DFT results

- cubic AlP, P-site B (B_P), neutral charge state, spin magnetic moment 2 μB: HSE06 (remark: rough, as its electronic state depends on the k-points; rough, as an atom is too loosely held to be harmonic) stretching force constant between B and Al (the nearest Al) 3.8 eV/Å², stretching force constant between B and Al (the 2nd to 3rd nearest Al) 3.1 eV/Å², stretching force constant between B and Al (the 4th nearest Al) 1.5 eV/Å²